DFT results

[r2SCAN] BaPtO3 (space group C2/m): mean interatomic distance between platinum and its 6 nearest neighbouring atoms = 2.035 Å
[rVV10] PtGe3Se4Te4 (space group Cm): mean interatomic distance between platinum and its 6 nearest neighbouring atoms = 2.695 Å, mean interatomic distance between germanium and its 6 nearest neighbouring atoms = 2.844 Å
[r²SCAN+rVV10] Pt2GeO6 (space group C2/m): mean interatomic distance between platinum and its 6 nearest neighbouring atoms = 2.017 Å